Q: What does harmonic transition-state theory on RPBE//rev-vdW-DF2 give for bond scission in adsorbed SiHCl<sub>3</sub> yielding SiCl<sub>3</sub>* + H* on the Ni/Si termination of NiSi(010) (Miller indices for b < a < c)?
A: The log10(k<sub>rev</sub>/s⁻¹) at 300 °C, per site at unit coverages is 6.5 and the log10 γ at 300 °C, γ = reaction probability per gas-surface collision is -5.9.

Task: estimate the harmonic transition-state theory on RPBE//rev-vdW-DF2 result for SiH<sub>2</sub>I<sub>2</sub>* → SiHI<sub>2</sub>* + H* over Si-terminated Mo<sub>3</sub>Si(110) in the presence of 3.7 N(CH<sub>3</sub>)<sub>2</sub> per nm² (simulation cell of 1.35 nm² in the surface plane) (remark: the layer rearranges into a higher form than its reference, and a lower one may exist; the search may have missed a lower arrangement of the layer).
Answer: log10(k<sub>rev</sub>/s⁻¹) at 300 °C, per site at unit coverages 9.8

Task: estimate the harmonic transition-state theory on r2SCAN+rVV10//rev-vdW-DF2 result for the elementary step CH<sub>3</sub>C(C)CH* → CH<sub>3</sub>CCH* + C* on CoAl(110) with mixed Al/Co termination (remark: the same calculation in rev-vdW-DF2 missed its lab check on barriers; the slab's lower magnetic state isn't used).
Answer: log10(k<sub>rev</sub>/s⁻¹) at 300 °C, per site at unit coverages -0.3

Task: estimate the harmonic transition-state theory on RPBE//rev-vdW-DF2 result for the reaction HI* → H* + I* on Rh(111) precovered with 1.9 acac per nm² (1.57 nm² cell, acac: acetylacetonate) (remark: the saddle is mainly another motion than the bond's breaking).
Answer: log10(k<sub>rev</sub>/s⁻¹) at 300 °C, per site at unit coverages -2.3

Task: estimate the harmonic transition-state theory on rev-vdW-DF2 result for the reaction CH3OH* → CH3* + OH* on Ru(10-15) precovered with 8.9 O per nm² (1.35 nm² cell) (remark: this method missed its lab check on clean surfaces' barriers; the layer rearranges into a higher form than its reference, and a lower one may exist; the search may have missed a lower arrangement of the layer).
Answer: log10(k<sub>rev</sub>/s⁻¹) at 300 °C, per site at unit coverages -1.9

Task: estimate the harmonic transition-state theory on rev-vdW-DF2 result for HI decomposition (HI* → H* + I*) over F-modified Mo(110) with 10.7 F adatoms per nm² (simulation cell of 1.12 nm² in the surface plane) (remark: this method missed its lab check on clean surfaces' barriers; the layer rearranges into a higher form than its reference, and a lower one may exist; the layer has a lower arrangement that the search missed; the saddle is mainly another motion than the bond's breaking).
Answer: log10(k<sub>rev</sub>/s⁻¹) at 300 °C, per site at unit coverages -5.3

Q: What does harmonic transition-state theory on rev-vdW-DF2 give for the reaction SiClN(C(CH3)(NCH3))(CH3)* → Me-amd* + SiCl* on Sc/Si-terminated ScSi(010) (axes c < a < b) (Me-amd: N,N'-dimethylacetamidinate) (remark: this method missed its lab check on barriers; a bond is so stretched that an adsorbate may be little more than its pieces; the barrier may be far too high, as the path may not begin at the reactant's lowest pose)?
A: The log10(k<sub>rev</sub>/s⁻¹) at 300 °C, per site at unit coverages is -2.5.

Q: What does harmonic transition-state theory on optB88-vdW//rev-vdW-DF2 give for *Co(CO)<sub>3</sub>(NO) + *O → *Co(CO)<sub>2</sub>(NO) + *CO<sub>2</sub> on Co(0001) (remark: the same calculation in rev-vdW-DF2 missed its lab check on barriers; a ligand is bound by another atom than usual; the path's real top is probably higher; only an estimate, as no saddle converged)?
A: The log10(k<sub>rev</sub>/s⁻¹) at 300 °C, per site at unit coverages is 6.3.

Task: estimate the harmonic transition-state theory on r2SCAN+rVV10//rev-vdW-DF2 result for the dissociation of Ta(CH<sub>3</sub>O)<sub>4</sub>(NH<sub>3</sub>)* into Ta(CH<sub>3</sub>O)<sub>4</sub>(NH<sub>2</sub>)* and H* on N-terminated ε-TaN(10-11) (remark: the same calculation in rev-vdW-DF2 missed its lab check on barriers; a bond is so stretched that an adsorbate may be little more than its pieces).
Answer: log10(k<sub>rev</sub>/s⁻¹) at 300 °C, per site at unit coverages -4.5

Task: estimate the harmonic transition-state theory on r2SCAN+rVV10//rev-vdW-DF2 result for the reaction Ti(C6H6)2* → Ti(cyclo[CCHCHCHCHCH])(C6H6)* + H* on Si-terminated TiSi(210) (axes b < c < a) (remark: the same calculation in rev-vdW-DF2 missed its lab check on barriers; an adsorbate's ring lies on the surface, and has nearly left its metal).
Answer: log10(k<sub>rev</sub>/s⁻¹) at 300 °C, per site at unit coverages 5.1

Task: estimate the harmonic transition-state theory on rev-vdW-DF2 result for the reaction Ir(Cp)* → Ir(cyclo[CCHCHCHCH])* + H* on Ir(100) (remark: this method missed its lab check on barriers; an adsorbate's ring lies on the surface, and has nearly left its metal).
Answer: log10(k<sub>rev</sub>/s⁻¹) at 300 °C, per site at unit coverages 3.1

Task: estimate the harmonic transition-state theory on rev-vdW-DF2 result for the formation of RhF<sub>3</sub>* and F* from RhF<sub>4</sub>* on the Al/Rh-terminated RhAl(110) slab with C preadsorbed at an areal density of 7.9 nm⁻² (simulation cell of 1.01 nm² in the surface plane) (remark: this method missed its lab check on clean surfaces' barriers; the surface itself rearranges; a bond is so stretched that an adsorbate may be little more than its pieces; the layer rearranges into a lower form than its reference; an adsorbed state may be short-lived; the layer rearranges into a higher form than its reference, and a lower one may exist; the layer has a lower arrangement that the search missed; counts from the reactant's rearranged layer; may include a further rebuilding of the surface; the layer is metastable; no saddle was found on the path; further bonds break past the saddle).
Answer: log10(k<sub>rev</sub>/s⁻¹) at 300 °C, per site at unit coverages -4.5

Task: estimate the harmonic transition-state theory on rev-vdW-DF2 result for the Si<sub>3</sub>H<sub>8</sub>* → SiH<sub>3</sub>SiH<sub>2</sub>SiH<sub>2</sub>* + H* step on a CoSi(100) slab with Co/Si termination and 3.2 Me-amd per nm² already adsorbed (1.56 nm² cell, Me-amd: N,N'-dimethylacetamidinate) (remark: this method missed its lab check on clean surfaces' barriers; the layer rearranges into a lower form than its reference; the layer has a lower arrangement that the search missed).
Answer: log10(k<sub>rev</sub>/s⁻¹) at 300 °C, per site at unit coverages 6.0

Q: What does harmonic transition-state theory on rev-vdW-DF2 give for the reaction CO* → C* + O* on Si-terminated NbSi2(10-12) precovered with 11.7 O per nm² (simulation cell of 1.53 nm² in the surface plane) (remark: this method missed its lab check on clean surfaces' barriers; the surface itself rearranges; the layer has a lower arrangement that the search missed; may include a further rebuilding of the surface)?
A: The log10(k<sub>rev</sub>/s⁻¹) at 300 °C, per site at unit coverages is 3.0.

Q: What does harmonic transition-state theory on RPBE//rev-vdW-DF2 give for SiH<sub>4</sub>* → SiH<sub>3</sub>* + H* on the Ni-terminated (100) surface of δ-Ni<sub>2</sub>Si (b < a < c setting) with 2.9 CH<sub>2</sub>CHCH<sub>2</sub>/nm² preadsorbed (simulation cell of 1.05 nm² in the surface plane) (remark: the layer rearranges into a higher form than its reference, and a lower one may exist; no saddle was found on the path)?
A: The log10(k<sub>rev</sub>/s⁻¹) at 300 °C, per site at unit coverages is 12.6 and the log10 of the reactive sticking coefficient at 300 °C, neglecting site blocking by the layer is -0.1.

Q: What does harmonic transition-state theory on RPBE//rev-vdW-DF2 give for the reaction Si3H8* → SiH3SiHSiH3* + H* on Si-terminated NiSi2(111) precovered with 15.6 Ni per nm² (1.15 nm² cell) (remark: the surface itself rearranges; an adsorbate has partly split; an adsorbed state may be short-lived; the barrier may be far too high, as the path may not begin at the reactant's lowest pose)?
A: The log10(k<sub>rev</sub>/s⁻¹) at 300 °C, per site at unit coverages is 13.1.

Task: estimate the harmonic transition-state theory on rev-vdW-DF2 result for the reaction Si3H8* → SiH3SiHSiH3* + H* on Si-terminated IrSi(011) (axes b < a < c) precovered with 4.4 PF3 per nm² (1.57 nm² cell) (remark: this method missed its lab check on clean surfaces' barriers; an adsorbate has partly split).
Answer: log10(k<sub>rev</sub>/s⁻¹) at 300 °C, per site at unit coverages -3.8

Q: What does harmonic transition-state theory on rev-vdW-DF2 give for Br loss from SiBr<sub>2</sub>N(CH<sub>3</sub>)<sub>2</sub>* to give SiBrN(CH<sub>3</sub>)<sub>2</sub>* and Br* on the Si-terminated (210) facet of HfSi (axis convention b < c < a) (remark: this method missed its lab check on barriers; no saddle was found on the path)?
A: The log10(k<sub>rev</sub>/s⁻¹) at 300 °C, per site at unit coverages is 5.3.

Task: estimate the harmonic transition-state theory on optB88-vdW//rev-vdW-DF2 result for the reaction ZrHCpCl2* + H* → ZrCpCl2* + H2* on Al-terminated D023-ZrAl3(110) (remark: the same calculation in rev-vdW-DF2 missed its lab check on barriers).
Answer: log10(k<sub>rev</sub>/s⁻¹) at 300 °C, per site at unit coverages 3.0

Task: estimate the harmonic transition-state theory on optB88-vdW//rev-vdW-DF2 result for the conversion of surface-bound Zn(C<sub>2</sub>H<sub>5</sub>)<sub>2</sub> and WCl<sub>6</sub> into surface-bound Zn(C<sub>2</sub>H<sub>5</sub>)<sub>2</sub>Cl and WCl<sub>5</sub> on W(110) (remark: the same calculation in rev-vdW-DF2 missed its lab check on barriers; a bond is so stretched that an adsorbate may be little more than its pieces; only an estimate, as no saddle converged).
Answer: log10(k<sub>rev</sub>/s⁻¹) at 300 °C, per site at unit coverages -11.4

Q: What does harmonic transition-state theory on r2SCAN+rVV10//rev-vdW-DF2 give for SiCl<sub>3</sub>N(C(CH<sub>3</sub>)(NCH<sub>3</sub>))(CH<sub>3</sub>)* → SiCl<sub>2</sub>N(C(CH<sub>3</sub>)(NCH<sub>3</sub>))(CH<sub>3</sub>)* + Cl* on the Co/Si-terminated CoSi<sub>2</sub>(110) surface (remark: the same calculation in rev-vdW-DF2 missed its lab check on barriers; the saddle is mainly another motion than the bond's breaking)?
A: The log10(k<sub>rev</sub>/s⁻¹) at 300 °C, per site at unit coverages is -5.8 and the log10 γ at 300 °C, γ = reaction probability per gas-surface collision is -3.2.

Q: What does harmonic transition-state theory on RPBE//rev-vdW-DF2 give for the reaction WOF4* + Si* → WOF3* + SiF* on Si-terminated tetragonal WSi2(112) precovered with 12.9 O per nm² (simulation cell of 1.24 nm² in the surface plane) (remark: the surface itself rearranges; the layer rearranges into a higher form than its reference, and a lower one may exist; the barrier may be too high, as the path starts above the reactants' lowest state; may include a further rebuilding of the surface)?
A: The log10(k<sub>rev</sub>/s⁻¹) at 300 °C, per site at unit coverages is -1.1.

Q: What does harmonic transition-state theory on RPBE//rev-vdW-DF2 give for the reaction Ti(CH3CH(CH3)O)(NH3)* → Ti(CH3CH(CH3)OH)(NH2)* on N/Ti-terminated TiN(100)?
A: The log10(k<sub>rev</sub>/s⁻¹) at 300 °C is 10.4.

Q: What does harmonic transition-state theory on rev-vdW-DF2 give for the reaction Ti(N(CH3)2)3(Cp)* → Ti(N(CH3)2)2(Cp)* + N(CH3)2* on Si/Ti-terminated C54-TiSi2(131) (axes a < b < c) (remark: this method missed its lab check on barriers)?
A: The log10(k<sub>rev</sub>/s⁻¹) at 300 °C, per site at unit coverages is -12.8 and the log10 γ at 300 °C, γ = reaction probability per gas-surface collision is 0.0.

Task: estimate the harmonic transition-state theory on RPBE//rev-vdW-DF2 result for the reaction SiH2Cl2* → SiH2Cl* + Cl* on Si-terminated PtSi(011) (axes b < a < c) precovered with 6.3 Cl per nm² (simulation cell of 1.58 nm² in the surface plane) (remark: the layer rearranges into a higher form than its reference, and a lower one may exist; the surface itself rearranges; the barrier may be too high, as the path starts above the reactants' lowest state).
Answer: log10(k<sub>rev</sub>/s⁻¹) at 300 °C, per site at unit coverages -1.1

Task: estimate the harmonic transition-state theory on RPBE//rev-vdW-DF2 result for CH<sub>3</sub>C* → CH<sub>2</sub>C* + H* on Si/Ti-terminated Ti<sub>5</sub>Si<sub>3</sub>(0001) (remark: the program warned about an electronic state; an adsorbed atom has sunk below the surface; the barrier may be too low, as DFT didn't follow the whole path).
Answer: log10(k<sub>rev</sub>/s⁻¹) at 300 °C, per site at unit coverages 3.7

Q: What does harmonic transition-state theory on RPBE//rev-vdW-DF2 give for cyclo[CH<sub>2</sub>CH<sub>2</sub>CH<sub>2</sub>CH<sub>2</sub>CH<sub>2</sub>]* ⟶ cyclo[CH<sub>2</sub>CH<sub>2</sub>CH<sub>2</sub>CH<sub>2</sub>CH]* + H* on NiAl(100) with Al termination?
A: The log10(k<sub>rev</sub>/s⁻¹) at 300 °C, per site at unit coverages is 0.7 and the log10 γ at 300 °C, γ = reaction probability per gas-surface collision is -13.5.

Task: estimate the harmonic transition-state theory on rev-vdW-DF2 result for the reaction Al(hfac)I2* → AlI2* + hfac* on Al/Cu-terminated θ-CuAl2(101) (hfac: hexafluoroacetylacetonate) (remark: this method missed its lab check on barriers; the surface itself rearranges; DFT didn't follow the whole path).
Answer: log10(k<sub>rev</sub>/s⁻¹) at 300 °C, per site at unit coverages 10.4

Q: What does harmonic transition-state theory on rev-vdW-DF2 give for SiH<sub>3</sub>CH<sub>3</sub>(ads) → SiH<sub>2</sub>CH<sub>3</sub>(ads) + H(ads) on MoSi<sub>2</sub>(112) (tetragonal, Si termination, I precoverage 5.6 nm⁻²) (simulation cell of 1.24 nm² in the surface plane) (remark: this method missed its lab check on clean surfaces' barriers; the layer rearranges into a higher form than its reference, and a lower one may exist; the surface itself rearranges; the barrier may be far too high, as the path may not begin at the reactant's lowest pose; the search may have missed a lower arrangement of the layer)?
A: The log10(k<sub>rev</sub>/s⁻¹) at 300 °C, per site at unit coverages is 6.1.

Task: estimate the harmonic transition-state theory on RPBE//rev-vdW-DF2 result for Mo(NH)(PF<sub>3</sub>)<sub>4</sub>* dissociation to Mo(PF<sub>3</sub>)<sub>4</sub>* + NH* on β-Mo<sub>2</sub>N(001) (Mo/N termination) (remark: further bonds break past the saddle).
Answer: log10(k<sub>rev</sub>/s⁻¹) at 300 °C, per site at unit coverages 2.8